DFT results

Crystal & Symmetry & Case & Theory & Result \\
\hline
orthorhombic BaZn₂Si₂O₇ & Cmcm & - & r2SCAN & d_max from Zn to its first coordination shell 1.987 Å \\
NiPdZn10 & Imm2 & +2.25% uniaxial strain along [010] & r2SCAN & d_max from Zn to its first coordination shell 2.788 Å; avg. transverse strain εT -0.733 % \\
orthorhombic Zn₃SeTe₂ & C222 & +0.75% (001) biaxial strain & HSE06 & d_max from Zn to its first coordination shell 2.693 Å; perpendicular strain ε⊥ along the (001) normal -0.630 % \\
orthorhombic Ba₅ZnCd₅ & Amm2 & +1% (001) biaxial strain & r2SCAN & d_max from Zn to its first coordination shell 2.837 Å; perpendicular strain ε⊥ along the (001) normal -0.999 % \\
orthorhombic PbZn₃SSe₃ & Pmm2 & uniaxial [010] strain of +1.5% & HSE06 & d_max from Zn to its first coordination shell 2.712 Å \\
Cu2ZnSiSe4 & Pmn21 & +1% biaxial strain in the (010) plane & HSE06 & d_max from Zn to its first coordination shell 2.528 Å; perpendicular strain ε⊥ along the (010) normal -0.798 % \\
Rb3KZn2Pb2 & Pm & -2.25% biaxial strain in the (001) plane & r2SCAN & d_max from Zn to its first coordination shell 2.656 Å; perpendicular strain ε⊥ along the (001) normal 3.204 % \\
orthorhombic Cu₄Zn₃ & Immm & 7.5 GPa & r2SCAN & d_max from Zn to its first coordination shell 2.640 Å; ΔV/V -4.739 % \\
monoclinic AgZnGaS₃ & Cm & -1% (001) biaxial strain & HSE06 & d_max from Zn to its first coordination shell 2.398 Å \\
triclinic Cu₂ZnSnSSe₃ & P1 & uniaxial [001] strain of -1% & r2SCAN & d_max from Zn to its first coordination shell 2.468 Å; avg. transverse strain εT 0.312 % \\
orthorhombic CaZnO₂ & Pmmn & +2.4% (001) biaxial strain & PBEsol & d_max from Zn to its first coordination shell 2.387 Å; perpendicular strain ε⊥ along the (001) normal -1.447 % \\